1. single Zr atom adsorbed on Ru(0001) with a monolayer of H in the fcc hollow sites: rev-vdW-DF2 (remark: the same calculation in r2SCAN+rVV10 missed its lab check on barriers; it may sink or react before it hops) adatom migration barrier for hopping in the most favourable direction 0.576 eV